Computed values

[r2SCAN+rVV10] amorphous Al2O3 with 7.2 F per nm², surface Al atom (bonded to F and 4 O, and to F of the adsorbate; 1.8 Å below the adsorbate-free surface's top heavy atom) beside intact adsorbed MoF6, coverage 0.90 per nm² (remark: one small patch, and a learned potential made the glass; the surface is metastable, as it has a lower form; at best metastable, as a reacted form is lower): Al-F bond distance = 1.82 Å, shortest Al–O bond length = 1.82 Å, d_max(Al–O) = 2.02 Å, substrate–adsorbate bond distance d(Al–F) = 1.95 Å